* β-Ga2O3 (C2/m), N on O's site next to a vacancy of Ga, on the Ga site with 4 O neighbours at a mean 1.84 Å and the O site with 3 Ga neighbours at a mean 1.87 Å, net spin 1 μB at charge -1 and 0 μB at charge -2, in a metastable form at charge -1: HISS (remark: one charge is never the lowest (negative U); the host also self-traps holes; such barriers missed their lab check, and real ones can be far lower) hole capture barrier from Marcus theory (initial charge state -2) 0.18 eV
* monoclinic HfO2, H–Si defect pair (H_i–Si_Hf), spin-polarized, total moment 1 μB at charge state 0 and 0 μB at charge state -1: HISS (remark: one charge is never the lowest (negative U); one vibration describes it poorly; the host also self-traps holes; such barriers missed their lab check, and real ones can be far lower) hole capture barrier from Marcus theory (initial charge state -1) 0.00 eV
* cubic diamond (C), substitutional Sc atom, spin-polarized, total moment 1 μB at charge state 0 and 0 μB at charge state -1: DFT-HSE06 (remark: the carrier changes its orbital on the way; such barriers missed their lab check, and real ones can be far lower) hole capture barrier from Marcus theory (initial charge state -1) 1.34 eV
* rutile O2Sn (P42/mnm, tetragonal), substitutional Ni on the Sn site, spin magnetic moments of 0 and 1 μB in charge states 0 and -1, respectively, metastable in charge state -1: DFT-HSE06 (remark: such barriers missed their lab check, and real ones can be far lower) Marcus electron-capture barrier, q = 0 0.12 eV, hole capture barrier Eb (classical, CCD, initial charge state q = -1) 0.07 eV, hole capture barrier from Marcus theory (initial charge state -1) 0.05 eV
* bixbyite In2O3 (Ia-3), Se on O's site, net spin 1 μB at charge +5 and 0 μB at charge +4: DFT-HSE06 (remark: it has rearranged away from the named sites; one charge is never the lowest (negative U); an unsure charge correction; such barriers missed their lab check, and real ones can be far lower) Marcus electron-capture barrier, q = +5 0.61 eV
* sapphire (Al2O3), substitutional Ta on the Al site, spin-polarized, total moment 3 μB at charge state -1 and 2 μB at charge state -2: HISS (remark: one vibration describes it poorly; from an extrapolated curve; such barriers missed their lab check, and real ones can be far lower) Marcus electron-capture barrier, q = -1 0.31 eV
* 4H-SiC (P63mc), P on Si's site next to a vacancy of C, on the quasi-cubic site of C and the quasi-cubic site of Si, net spin 1 μB at charge +2 and 0 μB at charge +1, in a metastable form at charge +1: DD-r2SCAN (remark: such barriers missed their lab check, and real ones can be far lower) Marcus electron-capture barrier, q = +2 1.92 eV, hole capture barrier Eb (classical, CCD, initial charge state q = +1) 0.28 eV, hole capture barrier from Marcus theory (initial charge state +1) 0.27 eV
* AsGa, vacancy–Zn defect pair (V_As–Zn_Ga), spin magnetic moments of 1 and 0 μB in charge states +1 and 0, respectively, metastable in charge state 0: DD-r2SCAN (remark: one charge is never the lowest (negative U); one vibration describes it poorly; from an extrapolated curve; such barriers missed their lab check, and real ones can be far lower) hole capture barrier from Marcus theory (initial charge state 0) 0.11 eV
* wurtzite GaN (P63mc), Be on Ga's site next to a vacancy of Ga, net spin 2 μB at charge -2 and 1 μB at charge -3: DFT-HSE06 (remark: the pair isn't bound at some charges; such barriers missed their lab check, and real ones can be far lower) Marcus electron-capture barrier, q = -2 0.09 eV, hole capture barrier from Marcus theory (initial charge state -3) 1.04 eV
* AlN, vacancy–Zn defect pair (V_Al–Zn_Al), spin-polarized, total moment 3 μB at charge state +1 and 2 μB at charge state 0: DD-r2SCAN (remark: the same atoms are lower as another defect; the spin is unsure; may be a broken-symmetry spin state; such barriers missed their lab check, and real ones can be far lower) hole capture barrier from Marcus theory (initial charge state 0) 0.01 eV
* α-quartz SiO2 (P3221), Sn on Si's site next to a vacancy of Si, net spin 0 μB at charge -2 and 1 μB at charge -3: DFT-HSE06 (remark: the same atoms are lower as another defect; a lower electronic state was found; it has rearranged away from the named sites; one charge is never the lowest (negative U); an unsure charge correction; one vibration describes it poorly; from an extrapolated curve; such barriers missed their lab check, and real ones can be far lower) Marcus electron-capture barrier, q = -2 0.83 eV
* m-O2Zr, substitutional Ga on the Zr site, spin-polarized, total moment 1 μB at charge state 0 and 0 μB at charge state -1: DD-r2SCAN (remark: the same atoms are lower as another defect; from an extrapolated curve; such barriers missed their lab check, and real ones can be far lower) Marcus electron-capture barrier, q = 0 2.01 eV
* anatase (O2Ti), substitutional N on the O site, spin-polarized, total moment 0 μB at charge state +5 and 1 μB at charge state +4: DD-r2SCAN (remark: it has rearranged away from the named sites; one charge is never the lowest (negative U); such barriers missed their lab check, and real ones can be far lower) Marcus electron-capture barrier, q = +5 0.01 eV
* cubic O3Y2, substitutional Al on the Y site, Y site surrounded by 6 O atoms averaging 2.28 Å away, m_tot(q = +1) = 1 μB, m_tot(q = 0) = 0 μB: DFT-HSE06 (remark: the carrier changes its orbital on the way; the host also self-traps holes; such barriers missed their lab check, and real ones can be far lower) hole capture barrier from Marcus theory (initial charge state 0) 0.02 eV
* ordered Hf0.5Zr0.5O2 (Pc, monoclinic), substitutional Sr on the Hf site, spin-polarized, total moment 1 μB at charge state -1 and 0 μB at charge state -2: DFT-HSE06 (remark: one charge is never the lowest (negative U); from an extrapolated curve; such barriers missed their lab check, and real ones can be far lower) Marcus electron-capture barrier, q = -1 1.70 eV
* InGaZnO4 (P2/m), Ga on Zn's site next to a vacancy of In, with its cations ordered, on the In site with 6 O neighbours at a mean 2.19 Å, net spin 1 μB at charge -1 and 0 μB at charge -2: DFT-HSE06 (remark: from an extrapolated curve; such barriers missed their lab check, and real ones can be far lower) Marcus electron-capture barrier, q = -1 0.08 eV, hole capture barrier Eb (classical, CCD, initial charge state q = -2) 0.02 eV, hole capture barrier from Marcus theory (initial charge state -2) 0.00 eV